Computed values

rev-vdW-DF2 predicts that Rh substituting for one Ti atom 1.0 Å beneath the Si-terminated (021) surface of C49-TiSi2 (a < c < b axis convention) (remark: the real surface would probably be partly covered by its own adatoms) has a height of Rh relative to the top atomic plane of the clean surface of -1.42 Å, a shift of Rh from its lattice site of 0.44 Å, a closest rhodium–silicon contact distance of 2.36 Å, a net Bader charge of Rh of -0.92 e and a largest host-lattice atomic displacement u_max of 0.40 Å.